DFT results

Calculations on ScInAlN3 (space group P3m1) with PBE yield an electron effective mass of 0.54 m_e.
With LDA, we obtain for OsSbS (space group #14) (+3% uniaxial strain along [100]) an electron effective mass of 0.71 m_e.
Calculations on an atomically thin sheet of ordered GeSe₀.₅Te₀.₅ (+2% uniaxial strain in its plane, at right angles to a shortest lattice vector) with r2SCAN+rVV10 yield an electron effective mass of 0.58 m_e.
Calculations on wurtzite aluminum antimonide (+1.5% biaxial strain in the (0001) plane) with MS2 yield an electron effective mass of 0.16 m_e. In experiments on unstrained AlSb (F-43m), the electron mass is 0.3 m_e (approximate).
With rev-vdW-DF2, we obtain for Sn₃SSe₅ (space group #156) an electron effective mass of 0.28 m_e.
Calculations on NbKS₃ (space group #160) with revPBE yield an electron effective mass of 0.50 m_e.
Calculations on Ba4Hf3ZrO10S2 (space group P4mm) (-1% biaxial strain in the (001) plane) with PBE yield an electron effective mass of 0.70 m_e.
With PBE, we obtain for Ta₂GaScO₈ (space group #44) an electron effective mass of 0.64 m_e.
Calculations on CdSnO3 (space group R32) (+3% biaxial strain in the (11-20) plane) with r2SCAN yield an electron effective mass of 0.16 m_e.
Calculations on TiSO5 (space group Pnma) (+3% shear strain between [100] and [001]) with r2SCAN+D3(BJ) (remark: doubtful) yield an electron effective mass of 1.20 m_e.
With PBEsol+U, we obtain for SnTiCa₂O₆ (space group #99) (on the lattice of Pb2TiSnO6) an electron effective mass of 0.33 m_e.
Calculations on NBT (space group #12) with PBE yield an electron effective mass of 1.65 m_e.
Calculations on Ti₂SnPbO₆ (space group #123) with PBEsol (remark: doubtful) yield an electron effective mass of 0.64 m_e.
With PBE, we obtain for ZnMnCd₂Te₄ (space group #8) an electron effective mass of 1.19 m_e.
With RPBE, we obtain for thenardite (anhydrous sodium sulfate) (+1.5% biaxial strain in the (001) plane) an electron effective mass of 0.54 m_e.
Calculations on Ti₃SnS₈ (space group #81) (on the lattice of SnTi3Se8) with r2SCAN (remark: doubtful) yield an electron effective mass of 2.16 m_e.